DFT results

GGA-PBE predicts that rhombohedral Al₃As₄Ga (space group R3m) has a density of 3.962 g/cm³, a mean distance to the nearest neighbour of 2.482 Å, a lattice constant a of 4.057 Å, a lattice constant c of 39.72 Å and a mean distance from the Al site to its 4 nearest neighbours of 2.482 Å.

GGA-PBE predicts that CoCuAl2 (space group P4/mmm) has a density of 5.861 g/cm³, a mean distance to the nearest neighbour of 2.505 Å, a lattice constant a of 2.884 Å, a lattice constant c of 6.009 Å and a mean distance from the Cu site to its 8 nearest neighbours of 2.594 Å.

rev-vdW-DF2 gives tetragonal Hg₃S₄Sn (space group P4/mmm) a density of 8.079 g/cm³, a mean distance to the nearest neighbour of 2.761 Å, a lattice constant a of 3.936 Å, a lattice constant c of 11.26 Å and a mean distance from the Hg site to its 3 nearest neighbours of 2.774 Å.

rev-vdW-DF2 predicts that hexagonal MnTe₄V (space group P6̄m2) has a density of 6.827 g/cm³, a mean distance to the nearest neighbour of 2.681 Å, a lattice constant a of 3.614 Å, a lattice constant c of 13.26 Å and a mean distance from the Mn site to its 6 nearest neighbours of 2.655 Å.

GGA-PBE gives trigonal Mg₂Sb₂Sr (space group P3̄m1) a density of 4.092 g/cm³, a mean distance to the nearest neighbour of 2.995 Å, a lattice constant a of 4.751 Å, a lattice constant c of 7.883 Å and a mean distance from the Sb site to its 4 nearest neighbours of 2.900 Å. Measurements on it find a density of 4.2 g/cm³ (Al2CaSi2 type, X-ray density) and a = 4.7, c = 7.83 Å (Al2CaSi2 type, X-ray diffraction).

r2SCAN+rVV10 predicts that trigonal Hf₂SeTe₃ (space group P3m1) has a density of 7.649 g/cm³, a mean distance to the nearest neighbour of 2.829 Å, a lattice constant a of 3.836 Å, a lattice constant c of 13.95 Å and a mean distance from the Hf site to its 6 nearest neighbours of 2.848 Å.

GGA-PBEsol gives cubic Ca₃NSb (space group Pm3̄m) (+2% uniaxial strain along [110]) a density of 3.788 g/cm³, a mean distance to the nearest neighbour of 2.603 Å, a shortest distance from N to its first shell of neighbours of 2.394 Å, a longest distance from N to its first shell of neighbours of 2.421 Å and a mean transverse strain of -0.324 %.

GGA-PBE predicts that tetragonal Al₂GaInP₄ (space group P4̄m2) has a density of 3.399 g/cm³, a mean distance to the nearest neighbour of 2.411 Å, a lattice constant a of 3.969 Å, a lattice constant c of 11.24 Å and a mean distance from the P site to its 4 nearest neighbours of 2.433 Å.

rev-vdW-DF2 gives trigonal BrFe₂P (space group P3m1) (remark: not the ground state) a density of 4.921 g/cm³, a mean distance to the nearest neighbour of 2.290 Å, a lattice constant a of 3.555 Å, a lattice constant c of 6.862 Å and a mean distance from the Fe site to its first shell of neighbours of 2.218 Å.

PBE+D3(BJ) predicts that trigonal B₃GaN₃P (space group P3m1) has a density of 3.290 g/cm³, a mean distance to the nearest neighbour of 1.697 Å, a lattice constant a of 2.865 Å, a lattice constant c of 12.44 Å and a mean distance from the Ga site to its 3 nearest neighbours of 1.741 Å.

GGA-PBE predicts that monoclinic HfOS₃Zr (space group Pm) has a density of 5.346 g/cm³ and a mean distance to the nearest neighbour of 2.316 Å.

rev-vdW-DF2 gives rhombohedral C₃Ge₂HfSi₄ (space group R3m) a density of 5.372 g/cm³, a mean distance to the nearest neighbour of 2.098 Å, a lattice constant a of 3.062 Å, a lattice constant c of 53.93 Å and a mean distance from the Hf site to its first shell of neighbours of 2.161 Å.